DFT results

## LaScRuO6 (P312)
DFT-r2SCAN results
magnetisation: 0.19 T
spin polarisation at Fermi level: 100 %

## Sr2AgAu6Ga (C2/m)
DFT-r2SCAN results
permittivity at 633 nm (ε1): -8.7
permittivity at 633 nm (ε2): 17

## bcc magnesium
DFT-r2SCAN results
colour CIELAB (L*): 97
colour CIELAB (a*): 0.00
colour CIELAB (b*): 0.00
colour CIELAB (C*): 0.00

## Sr2Mg3Cu2 (C2/m)
DFT-r2SCAN results
shear modulus: 19.1 GPa
Young's modulus: 48.3 GPa
Poisson ratio: 0.27
density: 3.50 g/cm³
hydrostatic bulk modulus: 34.0 GPa
universal anisotropy index: 0.85

## TeI3Br (Pmn21)
r2SCAN+rVV10 results
mean Bader charge (Te): 0.78 e
mean Bader charge (I): -0.13 e
mean Bader charge (Br): -0.37 e

## Au2B2SeS3 (C2)
DFT-r2SCAN results
distance to the next valence band: 0.41 eV

## CeCd3As3 (Cmcm)
r2SCAN+rVV10 results
nearest neighbours (Cd–As): 2.54 Å
nearest neighbours (Ce–As): 3.04 Å

## La3Ni2Ag2Si4 (Immm)
DFT-r2SCAN results
permittivity at 633 nm (ε1): 4.6
permittivity at 633 nm (ε2): 12

## Ba2ZnO2F2 (I4/mmm)
DFT-r2SCAN results
field gradient Vzz (F): 0.121 ×10²¹ V/m²
field gradient's asymmetry (F): 0.00

## Mg2NbRh3 (P-3m1)
DFT-r2SCAN results
reflectance (450 nm): 52 %
reflectance (550 nm): 52 %
reflectance (633 nm): 50 %
reflectance (650 nm): 50 %

## K2NpPuBr8 (P-1)
r2SCAN+U results
formation energy: -1.96 eV per atom

## Sr2Pt4ZnAs3 (P-4m2)
DFT-r2SCAN results
states at the Fermi level per eV per atom of its element (Sr 4d): 0.34
states at the Fermi level per eV per atom of its element (Pt 5d): 0.39
states at the Fermi level per eV per atom of its element (Zn 3d): 0.008
states at the Fermi level per eV per atom of its element (As 4s): 0.061
states at the Fermi level per eV per atom of its element (As 4p): 0.43

## C3H7N3O4S (P21/c)
r2SCAN+rVV10 results
energy above hull: 248 meV/atom
cohesive energy: 4.28 eV/atom
density: 1.85 g/cm³

## CaYbAsCl (R3m)
r2SCAN+rVV10 results
states at Fermi level with spin-orbit coupling: 0.98 per eV per atom

## Y2RuRh (P4/mmm)
DFT-r2SCAN results
states at the Fermi level: 0.47 per eV per atom

## C11H17NO3 (P1)
r2SCAN+rVV10 results
elastic constant (C45): -4.1 GPa
elastic constant (C46): -0.1 GPa
elastic constant (C56): -3.1 GPa

## LaNi6Ga6 (Immm)
DFT-r2SCAN results
plasma frequency: 3.50 eV
rms Fermi velocity: 3.50 ×10⁵ m/s
resistivity times mean free path: 15.6 ×10⁻¹⁶ Ω m²
lowest plasma frequency: 2.55 eV
highest plasma frequency: 4.82 eV
resistivity times mean free path along best axis: 9.47 ×10⁻¹⁶ Ω m²

## CrMnAlC (P-3m1)
DFT-r2SCAN results
nearest neighbours (Cr–C): 1.96 Å
nearest neighbours (Mn–C): 1.97 Å
nearest neighbours (Cr–Al): 2.62 Å

## La3Rh7Au2 (R-3m)
DFT-r2SCAN results
absorption of a small sphere in water (400 to 700 nm): 14 μm²/μm³
absorption of a small sphere in water (700 to 1350 nm): 3.5 μm²/μm³

## CaY3 (P-6m2)
DFT-r2SCAN results
volume: 35.3 Å³ per atom

## LaPtAgSn2 (P4/nmm)
DFT-r2SCAN results
states at the Fermi level: 0.35 per eV per atom

## HfTi2B6 (P6/mmm)
DFT-r2SCAN results
colour CIELAB (L*): 79
colour CIELAB (a*): -1
colour CIELAB (b*): 5
colour CIELAB (C*): 5

## Mn2C (P-31m)
DFT-r2SCAN results
mean Bader basin volume (Mn): 10.6 Å³
mean Bader basin volume (C): 9.9 Å³

## CmAt3 (R-3)
r2SCAN+rVV10 results
electron density of states mass: 26 m_e
effective density of conduction states at 300 K: 3.2e+21 per cm³
distance to the next conduction band of its spin: 0.01 eV
hole mass: 1.0 m_e
hole density of states mass: 1.3 m_e
effective density of valence states at 300 K: 3.9e+19 per cm³